According to r2SCAN on HSE06 geometries, the point defect Os$_{\mathrm{Si}}$ in 4H-SiC (4H polytype, charge +2, spin 1, on the quasi-cubic site of Si, about C3v symmetry, nucleus: C with 3 Si at 1.92 to 1.94 Å and 1 Os at 1.94 Å, 1.94 Å from the atom with the most spin, mean of 3 alike) (remark: in a test radical the isotropic part was over 25% off the all-electron value) has a ¹³C Fermi contact term a of -3.90 MHz and a ¹³C anisotropic hyperfine parameter b (A∥ = a + 2b) of -1.69 MHz.
According to DD-PBE0 on HSE06 geometries, Be$_{\mathrm{C}}$-S$_{\mathrm{C}}$ in diamond (C) (charge -1, spin 1/2, about Cs symmetry, nucleus: C with 3 C at 1.50 to 1.54 Å and 1 S at 1.78 Å, 1.78 Å from the atom with the most spin) has a ¹³C Fermi contact term a of 157 MHz, a ¹³C anisotropic hyperfine parameter b (A∥ = a + 2b) of 9.02 MHz and a Voronoi spin population of the atom of 0.090 electrons.